DFT results

When the band of the bend of OH bonded to Si (mixed with the Si-O stretch of OH bonded to Si; one mode per cell) at the reacting site before the step O-H* + HfCl4 → O-HfCl3* + HCl on dried amorphous SiO2 surface exposing strained silicon atoms and bearing 1.4 free OH groups per square nanometer (cell area 1.5 nm²) is calculated with rev-vdW-DF2 (remark: not checked against measurements; one small patch, and a learned potential made the glass), the IR band intensity per simulation cell (electric field along the surface normal) is 57 km/mol.